Computed values

L12 TiNi3 [Pm-3m, No. 221] by HSE06 (remark: doubtful: it includes the strain energy of another functional's geometry) → E_form -0.41 eV atom⁻¹ [experiment: TiNi3 (hexagonal, P63/mmc): formation enthalpy -33.5 kcal/mol, or -0.363 eV/atom (298 K)]
PtTi4Al5 [P4/m, No. 83] by PET-OMat-S (machine-learned potential) → E_form -0.48 eV atom⁻¹
CaFeOTe [P21/m], +1% biaxial strain in the (001) plane by PET-OMat-S (machine-learned potential) → average volume per atom 21.7 Å3/atom
Zr2TaGe6 [C222, No. 21] by MACE-MPA-0 (machine-learned potential) → E_form -0.42 eV atom⁻¹
SrPb3Po4 [Pm-3m, No. 221] by PET-MAD-S 1.6 (machine-learned potential) → Hill shear modulus 10.09 GPa, polycrystalline Young's modulus (Hill) 27.76 GPa, elastic stiffness constant C11 96.19 GPa, elastic stiffness constant C12 7.54 GPa, elastic stiffness constant C44 1.09 GPa, Poisson's ratio νH in the Hill approximation 0.375
Hf2TiSi2 [C2/m, No. 12] by r²SCAN → E_form -0.72 eV atom⁻¹
PdNi5 [C2/m, No. 12] by GGA-PBEsol → density 9.902 g/cm3, average nearest-neighbour interatomic distance 2.452 angstrom, cell parameter a 10.76 angstrom, length of lattice vector b 2.542 angstrom, unit-cell parameter c 5.040 angstrom, angle β between the conventional lattice vectors a and c 103.4 degrees
SnTe [Pnma, No. 62], +1% uniaxial strain along [010], other dimensions held by HSE06 → computed electronic band gap 0.61 eV [experiment: unstrained SnTe (Fm-3m): band gap 0.18 eV]
triclinic CaGe2O5 by DD-RSH-CAM → computed electronic band gap 6.34 eV
Cd2FeHgTe4 [Pmm2, No. 25] by PBEsol+DMFT → computed electronic band gap 0.00 eV
BaMoPO6 [P312, No. 149] by PET-OMat-S (machine-learned potential) (remark: without LO-TO splitting) → highest optical phonon frequency at Γ 762 cm^-1
MnF2 [P4/nbm] by optB88-vdW → magnetic moment 0.01 μB/atom